First-principles data

According to MACE-MPA-0 (machine-learned potential), Ti4SiBi2 [I4/mcm] (remark: without LO-TO splitting) has an ω_max(Γ) of 438 cm^-1. At the HSE06 level, Vac_Se^0 (site 1 of 8) in ordered Cd0.875Hg0.125Se [P3m1] (48-site supercell) shows a calculated largest E_g near the Fermi energy of 1.363 eV and a calculated energy gap between occupied and unoccupied states of 1.363 eV. At the r2SCAN level, Zn_Cu in ordered CuInS1.5Te0.5 [C2] (1/8 substitution) shows a cell length a of 12.80 Å, a cell parameter along the b axis of 5.742 Å, a c-axis lattice parameter of 5.721 Å, an avg. dopant–NN distance (4 neighbors) of 2.437 Å and a volume change per atom of 1.584 %. At the PBEsol level, a (110)-oriented surface of LaLu2AlO6 [Pmn2_1] (slab thickness = 9.3 Å) shows an E_surf of 0.69 J m-2. According to HSEsol, Ti_Hf (13-fold site) in Hf3Cu [P4/mmm] (1/24 substitution) has an electronic density of states near the Fermi level (within about 0.4 eV) of 0.681 states/eV per atom. According to r2SCAN, ZnGa4As4S [R3m] has a conduction-band effective mass of 0.07 m_e. According to PBEsol+DMFT, RhNiGe [F-43m] has a maximum long-time d-shell magnetic moment in the paramagnetic phase of 0.065 μ_B, a max. d-shell μ_inst of 1.167 μ_B and a quasiparticle mass enhancement of 1.294. According to LDA, Vac_O^0 (2-fold site) in SnZnGe2O6 [R3] (pure-element reservoirs, 40-atom supercell) (remark: doubtful: it includes the strain energy of another functional's geometry) has a defect formation enthalpy ΔH_f of 3.62 eV.